First-principles data

coherent Rh(111)/Ru(0001) interface doped with Ni, 0.75 nm² of interface per solute atom, supercell with 1:1 surface cells, rotation angle 0°, in-plane strains in Ru of -0.6% and -0.6%; DFT (r2SCAN) (remark: not checked against measurements; an idealized interface, with no sites tried inside the Ru; the host has moments that may be an artifact; the conductor would break within itself first); solute energy on the Ru cleavage surface minus that on a substitutional site in bulk Rh (negative means segregation): 0.54 eV